First-principles data

Compound, Functional, Remark, Result
Fm-3m Co2MnGe(100) on a P-6m2 TaN(10-10) substrate, r2SCAN+rVV10, -, work of separation 3.90 J/m²; shortest distance across 1.84 Å; contact potential -1.13 eV
HfSe2 monolayer contacted by IrTe2, r2SCAN+rVV10 with HSE06 band edges, "this method failed a lab check: a barrier's change between two contacts, against spectra", electron barrier 0.318 eV; hole barrier 0.818 eV